First-principles data

rSCAN predicts that a neutral aluminum antisite on the selenium site (Al_Se) in a sheet of ordered AlSe0.5S0.5 (36-atom host supercell, chemical potentials taken from the elemental phases) (remark: doubtful: it includes the strain energy of another functional's geometry) has a defect formation energy of 4.5 eV. PBEsol+D3(BJ) predicts that neutral hydrogen at an interstitial site (H_i) in Ag2CdO4 [I41/amd] (28-atom host supercell, chemical potentials taken from the elemental phases) (remark: doubtful: it includes the strain energy of another functional's geometry) has a defect formation energy of -1.5 eV. WC gives a neutral germanium vacancy (V_Ge) (4-fold site) in SnSi4C3Ge2 [P3m1] (30-atom host supercell, chemical potentials taken from the elemental phases) (remark: doubtful: it includes the strain energy of another functional's geometry) a defect formation energy of 0.1 eV. r²SCAN gives a neutral silicon antisite on the carbon site (Si_C) in CSi5N8 [I-4] (56-atom host supercell, chemical potentials taken from the elemental phases) (remark: doubtful: it includes the strain energy of another functional's geometry) a defect formation energy of -5.9 eV. PET-OMat-S (machine-learned potential) predicts that a neutral selenium vacancy (V_Se) in sphalerite zinc selenide (supercell size: 32 atoms, chemical potential limit: Se-rich) has a defect formation energy of 3.7 eV. rev-vdW-DF2 predicts that a neutral sulfur vacancy (V_S) (next to 3 W) in WSnS2Se2 [P3m1] (24-atom host supercell, chemical potentials taken from the elemental phases) has a defect formation energy of 4.1 eV. GGA-PBEsol gives a neutral H interstitial in GaAl7N8 [Pmm2] (32-atom cell, from the pure elements) a defect formation energy of 2.9 eV. MACE-MPA-0 (machine-learned potential) predicts that the neutral vacancy (V_Al) in aluminum [Fm-3m] (27-atom host supercell, chemical potentials taken from the elemental phases) has a defect formation energy of 0.7 eV. As measured, Al (fcc, Fm-3m) has a vacancy formation energy of 0.68 eV (muon trapping). PBE+D3 gives neutral hydrogen at an interstitial site (H_i) in CsHgF3 [P4/mmm] (in-plane strain: +2% biaxial, plane: (001), cell size: 30 atoms, μi = μi(pure element)) (remark: doubtful: it includes the strain energy of another functional's geometry) a defect formation energy of 2.6 eV. MACE-MPA-0 (machine-learned potential) gives a neutral rubidium vacancy (V_Rb) in ordered Cs0.5Rb0.5H [R-3m] (28-atom host supercell, chemical potentials taken from the elemental phases) a defect formation energy of 1.1 eV. r²SCAN+SOC gives the neutral vacancy (V_Mo) in molybdenum [Im-3m] (32-atom host supercell, chemical potentials taken from the elemental phases) (remark: doubtful: it includes the strain energy of another functional's geometry) a defect formation energy of 3.1 eV. In experiments on Mo (Im-3m), the vacancy formation energy is 3 eV (monovacancy formation enthalpy, positron annihilation). r²SCAN+rVV10 gives a neutral Lu-on-Al antisite in LuYAl2O6 [Imm2] (40-atom cell, from the pure elements) (remark: doubtful: it includes the strain energy of another functional's geometry) a defect formation energy of 0.7 eV. GGA-PBE predicts that a neutral gallium vacancy (V_Ga) in wurtzite gallium phosphide [P63mc] (in-plane strain: -1.5% biaxial, plane: (0001), cell size: 36 atoms, μ_P at the P-rich limit) has a defect formation energy of 3.2 eV. r²SCAN gives neutral hydrogen at an interstitial site (H_i) in Na2Cu2TeO6 [C2/m] (33-atom host supercell, chemical potentials taken from the elemental phases) (remark: doubtful: it includes the strain energy of another functional's geometry) a defect formation energy of 0.1 eV. GGA-PBEsol gives a neutral phosphorus vacancy (V_P) (next to 2 Al and 2 Ga) in InGaAlP3 [Imm2] (30-atom host supercell, chemical potentials taken from the elemental phases) a defect formation energy of 3.8 eV. DFT-LDA predicts that a neutral tin vacancy (V_Sn) in ordered Sn0.125Si0.875 [Pm] (-1% biaxial strain in the (001) plane ({10-10} of the parent hexagonal lattice), 32-atom supercell, Sn-rich conditions) (remark: doubtful: it includes the strain energy of another functional's geometry) has a defect formation energy of 2.2 eV. r²SCAN predicts that a neutral O vacancy (next to 1 Al) in MgAl2TiO6 [P-3m1] (40-atom cell, from the pure elements) has a defect formation energy of 5.8 eV. GGA-PBE gives a neutral Pd vacancy (site 2 of 3) in vysotskite (PdS) [P42/m] (32-atom cell, Pd-rich) a defect formation energy of 2.2 eV. DFT-LDA predicts that a neutral Nb vacancy (site 2 of 2) in Nb2MoReS8 [Pmm2] (24-atom cell, from the pure elements) (remark: doubtful: it includes the strain energy of another functional's geometry) has a defect formation energy of 7.6 eV. SevenNet-0+D3(BJ) (machine-learned potential) predicts that a neutral hafnium vacancy (V_Hf) (site 2 of 2) in ordered Hf0.75Zr0.25O2 [P-42m] (24-atom host supercell, chemical potentials taken from the elemental phases) has a defect formation energy of 16.2 eV. DFT-LDA gives a neutral hafnium antisite on the tin site (Hf_Sn) in HfSnO4 [Cmmm] (in-plane biaxial strain of +1.6%, (100)-oriented ({110} in the tetragonal setting), supercell size 24 atoms, elemental reference states) (remark: doubtful: it includes the strain energy of another functional's geometry) a defect formation energy of -5.3 eV. MACE-MPA-0+D3(BJ) (machine-learned potential) predicts that a neutral C interstitial in rutile TiO2 [P42/mnm] (24-atom cell, O-rich) has a defect formation energy of 4.8 eV. GGA-PBE predicts that a neutral arsenic vacancy (V_As) (site 2 of 2) in Na2LiGaAs2 [Cmce] (24-atom host supercell, chemical potentials taken from the elemental phases) has a defect formation energy of 2.3 eV. GGA-PBEsol predicts that neutral copper at an interstitial site (Cu_i) in germanium monosulfide [R3m] (supercell size: 32 atoms, chemical potential limit: S-rich) (remark: doubtful) has a defect formation energy of 1.5 eV. GGA-PBE gives a neutral Ge vacancy (site 2 of 2) in GeSi5 [P3m1] (48-atom cell, Si-rich) a defect formation energy of 3.3 eV. GGA-PBEsol predicts that a neutral N vacancy (site 2 of 12) in In4YGaAl6N12 [P1] (24-atom cell, from the pure elements) has a defect formation energy of 3.7 eV. PET-OMat-S (machine-learned potential) predicts that a neutral aluminum antisite on the gallium site (Al_Ga) in In2GaAlN4 [Pm] (32-atom host supercell, chemical potentials taken from the elemental phases) has a defect formation energy of -1.9 eV. GGA-PBEsol predicts that a neutral chromium vacancy (V_Cr) in CuAlCr4S8 [I-4m2] (28-atom host supercell, chemical potentials taken from the elemental phases) (remark: doubtful: it includes the strain energy of another functional's geometry) has a defect formation energy of 3.0 eV. GGA-PBEsol gives a neutral tantalum vacancy (V_Ta) in ordered Ta0.5Nb0.5C [P-3m1] (32-atom host supercell, chemical potentials taken from the elemental phases) a defect formation energy of 6.5 eV. GGA-PBEsol gives a neutral O vacancy (next to 2 Nb) in CsNbWO6 [Imma] (36-atom cell, from the pure elements) a defect formation energy of 5.5 eV. r²SCAN+D3(BJ) gives a neutral copper antisite on the antimony site (Cu_Sb) (5-fold site) in SrCu2Sb2 [P4/nmm] (30-atom host supercell, chemical potentials taken from the elemental phases) (remark: doubtful: it includes the strain energy of another functional's geometry) a defect formation energy of 2.3 eV. MACE-MPA-0 (machine-learned potential) predicts that a neutral In vacancy (11-fold site) in Ni2In3 [P-3m1] (30-atom cell, Ni-rich) has a defect formation energy of 0.9 eV.